Simulation summary

PrPtSn (P-62m)
functional: r2SCAN
average Bader volume of Pr: 20.1 Å^3
average Bader volume of Pt: 26.7 Å^3
average Bader volume of Sn: 23.3 Å^3

ZrWMo (Imma)
functional: r2SCAN
average Bader volume of Zr: 14.6 Å^3
average Bader volume of W: 21.3 Å^3
average Bader volume of Mo: 19.3 Å^3

Zr2Se3 (P-31c)
functional: r2SCAN
average Bader volume of Zr: 14.4 Å^3
average Bader volume of Se: 30.0 Å^3

Ba4LaNb3O12 (Fmm2)
functional: r2SCAN
average Bader volume of Ba: 23.1 Å^3
average Bader volume of La: 16.6 Å^3
average Bader volume of Nb: 9.9 Å^3
average Bader volume of O: 13.8 Å^3